First-principles data

When a beryllium-for-tantalum substitution in LiNbO3-type LiTaO3 is calculated with DD-RSH-CAM (remark: the carriers may be the host's own; a charge may not be stable), the (2+/3+) triple donor level above the valence band is 1.30 eV and the (2+/3+) triple donor level below the conduction band is 5.24 eV.
We ran r2SCAN on amorphous Ta3N5 with one added Ir atom (average of the lowest-energy sites of the cells) (remark: not checked against measurements; a learned potential made the glass; charge or spin leaves the guest in some cells; a charge between them is left out, as it didn't stay on the guest) and found that its (-/+) transition level above the valence band is 1.36 eV.